DFT results

Se1 Te1 Zn2 (P3m1) / HSE06@PBE / calculated minimum direct band gap 1.461 eV [experiment: ZnSe0.5Te0.5 (alloy, F-43m): band gap = 2.12 eV]
PbSe (F-43m) / GW (G0W0@PBE) / calculated minimum direct band gap 1.597 eV [experiment: PbSe (rocksalt, Fm-3m): smallest direct gap = 0.29 eV (300 K, direct)]